DFT results

Mo4V2C3 (P31m) by SevenNet-l3i5 (machine-learned potential) => stiffness matrix element C44 81.21 GPa, Poisson's ratio (Voigt–Reuss–Hill average) 0.338, aggregate compressional wave velocity V_P 6.383 km s⁻¹, speed of sound (shear waves, polycrystal) 3.154 km s⁻¹, θ_D from elastic constants 458.6 K